Simulation summary

1. wurtzite gallium nitride (P6_3mc, hexagonal), defect pair of Mn incorporated on the Ga sublattice and the F interstitial, charge +2, spin 1/2, about Cs symmetry, nucleus: Ga with 4 N at 1.93 to 1.99 Å, 3.19 Å from the atom with the most spin, mean of 2 alike: r2SCAN on HSE06 geometries (remark: may be spin-contaminated; the isotropic part lacks core polarization; in a test radical the isotropic part was over 25% off the all-electron value) ⁶⁹Ga isotropic hyperfine coupling 51.2 MHz, dipolar hyperfine coupling T(⁶⁹Ga) (A∥ = A_iso + 2T) 4.25 MHz
2. Cu (copper) (Fm-3m, cubic), ordered alloy with La substituting for 1 of 16 Cu atoms, neutral Cu15La cell of symmetry Im-3m, in tension along [110], other stresses relaxed: r2SCAN lateral strain normal to both the tensile axis and [001] at 6.2% elongation 1.6 %, lateral strain normal to both the tensile axis and [001] at 7.5% elongation 2.1 %
3. elementary step SiH(CH3)3* → SiH(CH3)2* + CH3* on Mo(110) at an Si precoverage of 10.7 nm⁻², 1.12 nm² cell: r2SCAN+rVV10//rev-vdW-DF2 (remark: the same calculation in rev-vdW-DF2 missed its lab check on clean surfaces' barriers) forward activation barrier from the adsorbed reactant 1.11 eV, Ea,app (from the gas-phase reactant) 0.63 eV
4. α-arsenic telluride (C2/m, monoclinic), Pt interstitial: DD-RSH-CAM (remark: a lower state may be missing; a further charge may be stable; a charge may not be stable; this method missed its lab check) maximum stable charge state, q_max 3 e
5. adsorbed Sb4 cluster on the basal plane of monolayer 1T-HfS2, lowest form found, unreacted with the surface: r2SCAN+rVV10 (remark: this method missed its lab check) Eb = [n E_adatom/slab − E_cluster/slab − (n − 1) E_slab]/n 1.91 eV, E_(N−1) + E1 − EN (adsorbed clusters and isolated adatom) 2.94 eV, Eb/n relative to isolated gas-phase atoms (positive = bound) 2.39 eV, energy required to break up into separate 2- and 2-atom clusters on the surface 3.26 eV
6. cassiterite (tin dioxide), defect pair of In incorporated on the Sn sublattice and In incorporated on the Sn sublattice, charge -1, spin 1/2, about Cs symmetry, nucleus: Sn with 6 O at 2.05 to 2.08 Å, 4.76 Å from the atom with the most spin, mean of 2 alike: PBEsol on HSE06 geometries integrated spin magnetization in the atom's Voronoi volume 0.000 electrons
7. fluorinated bixbyite Y2O3(111), with 3.1 bridging F per nm², surface Y atom (bonded to 5 O, and to F of the adsorbate; 1.5 Å below the adsorbate-free surface's top heavy atom) beside reacted hexafluoroacetylacetone (enol) (split into C5HF6O2 (on Y) and H (on O)), coverage 0.52 per nm²: PBEsol ΔSCF on r2SCAN+rVV10 geometries (remark: its lab check passed, but had no case like this; its calibration, in a metal, may not carry over; other products may be lower; less sure for a transition metal in a compound) EB(Y 3d5/2) (adsorbate-free surface E_vac = 0, calibrated to one experimental line) 161.23 eV
8. RhCl(CO) on CO-precovered Rh(211) (5.6 CO/nm²), 1.07 nm² cell: optB88-vdW//rev-vdW-DF2 (remark: the same calculation in rev-vdW-DF2 missed its lab check on clean surfaces; an adsorbed state may be short-lived) formation energy (reference states: Rh(s), CH4(g), H2O(g), HCl(g), H2(g)) 0.05 eV, ΔΔE_ads vs. clean surface (positive = weaker binding) 0.57 eV
9. glassy TeO2, reaction Te-O + HF → Te-F + H-O of one molecule with one Te-O bond, at one 1.91 Å bond picked as typical, with the attacked Te bonded to 3 O, and the leaving O to 2 Te at an angle of 131° to the bond: PBE0-D3(BJ) on r2SCAN+rVV10 geometries (remark: a learned potential made the glass) theoretical supercell bandgap at the Γ point prior to insertion of the molecule 4.68 eV
10. low-cristobalite SiO2(101) (single-silanol coverage: 4.9 nm⁻²), band of the antisymmetric deformation of CH3 bonded to C (4 modes per cell) at the reacting site after the step O-H* + Ru(EtCp)(dmpd) → O-Ru(dmpd)* + EtCpH (dmpd = 2,4-dimethylpentadienyl), 1.6 nm² cell: rev-vdW-DF2 (remark: not checked against measurements; the product may have lower forms) surface-normal component of the infrared intensity per cell 9.0 km/mol
11. the gas-phase dissociative ionization e⁻ + Ru(NH2)(hfac)(CO)2 → Ru(hfac)(CO)2 + NH2⁺ + 2 e⁻, hfac: hexafluoroacetylacetonato: PBE0-D3(BJ)//ωB97X-D3(BJ) (remark: not checked against measurements) thermochemical threshold at 0 K 13.21 eV
12. S on N's site with added H near the interface of Si3N4 on the polar faces of GaN, 3.9 Å into the GaN from interface 1, the Ga face, (0001), of GaN against Si3N4: HISS (remark: one site in one model; not checked against measurements) detachment energy of hydrogen as a free atom, with the charge state staying at +1 -0.32 eV, binding energy (BE) relative to gas-phase atomic H (EF − E_VBM = 0 in GaN, positive means bound) 3.40 eV, energy released on binding a free H atom with the Fermi level in the middle of the GaN band gap 1.37 eV, hydrogen binding energy referenced to the isolated atom in the n-type limit (Fermi energy at the CBM of GaN, positive if favorable) 1.21 eV
13. TiAl3 (titanium trialuminide) (I4/mmm, tetragonal), Sb incorporated on the Al sublattice, the lowest of the inequivalent sites, rich limits set by the pure elements or spontaneous vacancies, ignoring other compounds: PBEsol on r2SCAN geometries (remark: not checked against measurements) defect formation energy of dissolved Sb, Ti-rich chemical potentials, bulk Sb reference -0.43 eV, defect formation energy of dissolved Sb, Al-rich chemical potentials, bulk Sb reference 0.11 eV
14. fluorinated monoclinic ZrO2(-111) with 18.0 × 10¹⁴ F atoms/cm², recoil ejection of ZrF from the surface, kick along the outward normal to the group ZrF as a whole, which has 3 Zr-O and 4 Zr-F bonds to the surface and whose Zr lies 1.80 Å below the highest atom, 1.33 nm² cell at 0 K, one trajectory after a recoil of 15.45 eV: r2SCAN molecular dynamics rise in potential energy 10.01 fs into the simulation 1.09 eV, rise in potential energy 21.14 fs into the simulation 2.71 eV, rise in potential energy 33.34 fs into the simulation 4.11 eV, rise in potential energy 46.36 fs into the simulation 5.99 eV, rise in potential energy 60.92 fs into the simulation 6.96 eV, rise in potential energy 78.3 fs into the simulation 7.63 eV
15. the aqueous cleavage of the Ge-Ge bond of GeH(OH)2-GeH3 (a cluster model of germanium) by HF with H3O⁺, 3 further explicit waters, etchant at 1 mol/L, its parts already together, associative path: r2SCAN-D4/SMD//B3LYP-D4 (remark: this method missed its lab check; the change with temperature is unreliable; ωB97M-V's barriers for Ge and SiGe are far above those from measured etch rates) log10(k_Eyring/s⁻¹) per bond at 80 °C with 1 mol/L pre-associated etchant -11.4
16. amorphous multicomponent oxide with In, Ga and Zn cations in a mole ratio of 5:1:6, In atom (bonded to 5 O; 3.64 Å from the defect) at interstitial H (charge +1; as a hydroxyl; nearest metals Zn at 2.4 Å, In at 2.5 Å, In at 2.6 Å, In at 2.7 Å and In at 3.0 Å): r2SCAN (remark: not checked against measurements; a learned potential made the glass; the structure isn't a minimum in HSE06; without the cell's charged background, about 0.2 eV higher per unit of positive charge; with the core hole its sign may differ) initial-state In 1s core-level binding energy shift relative to the In average in the defect-free film 0.32 eV, initial-state ΔBE(In 1s) vs. the same atom without the defect 0.15 eV